{"compound": "SrO2", "space_group": "Pnma", "system": "-0.8% biaxial strain in the (001) plane", "method": "GGA-PBEsol", "longest O bond length in the first coordination shell [Å]": 1.486, "out-of-plane strain ε_⊥ for the (001) orientation [%]": 1.218}
{"compound": "hanawaltite (Hg7O3Cl2)", "system": "(001) in-plane biaxial strain of +2%", "method": "HSE06 hybrid DFT", "longest O bond length in the first coordination shell [Å]": 2.316, "out-of-plane strain ε_⊥ for the (001) orientation [%]": -2.938}
{"compound": "ZrMo2O8", "space_group": "C2/m", "system": "+0.8% strain applied along the [001] axis", "method": "r2SCAN+D3(BJ)", "longest O bond length in the first coordination shell [Å]": 1.795, "average transverse strain [%]": -0.059}
{"compound": "Sr2Nb2O7", "space_group": "Cmc21", "system": "-1.5% biaxial strain in the (001) plane", "method": "r2SCAN meta-GGA", "longest O bond length in the first coordination shell [Å]": 2.367, "out-of-plane strain ε_⊥ for the (001) orientation [%]": 1.518}
{"compound": "orthorhombic-I ZrO2", "system": "(001) in-plane biaxial strain of -1.6%", "method": "r2SCAN meta-GGA", "longest O bond length in the first coordination shell [Å]": 2.222, "out-of-plane strain ε_⊥ for the (001) orientation [%]": 1.147}
{"compound": "Pb4Cd2O4BrCl3", "space_group": "P1", "system": "(010) in-plane biaxial strain of -0.75%", "method": "r2SCAN+rVV10", "longest O bond length in the first coordination shell [Å]": 2.339, "out-of-plane strain ε_⊥ for the (010) orientation [%]": 0.722}
{"compound": "SO3", "space_group": "P2_1/c", "system": "(001) in-plane biaxial strain of +3%", "method": "r2SCAN+D3(BJ)", "longest O bond length in the first coordination shell [Å]": 1.633, "out-of-plane strain ε_⊥ for the (001) orientation [%]": -1.483}
{"compound": "Sr4NbSb3O14", "space_group": "Cm", "system": "(001) in-plane biaxial strain of +1%", "method": "GGA-PBEsol", "longest O bond length in the first coordination shell [Å]": 2.117, "out-of-plane strain ε_⊥ for the (001) orientation [%]": -0.639}
{"compound": "MgVO3", "space_group": "Cmcm", "system": "(010) in-plane biaxial strain of -2%", "method": "r2SCAN meta-GGA", "longest O bond length in the first coordination shell [Å]": 2.021, "out-of-plane strain ε_⊥ for the (010) orientation [%]": 1.687}
{"compound": "Sr2SnO4", "space_group": "P2_1/c", "system": "+0.8% strain applied along the [010] axis", "method": "r2SCAN meta-GGA", "longest O bond length in the first coordination shell [Å]": 1.985, "average transverse strain [%]": -0.236}
{"compound": "Li2Si3O7", "space_group": "Pbcm", "system": "-1.6% uniaxial strain along [100]", "method": "HSE06 hybrid DFT", "longest O bond length in the first coordination shell [Å]": 1.657, "average transverse strain [%]": 0.409}
{"compound": "AuSb3O6", "space_group": "P2/m", "system": "pressure: 15 GPa", "method": "GGA-PBEsol", "longest O bond length in the first coordination shell [Å]": 2.347, "volume change [%]": -14.45}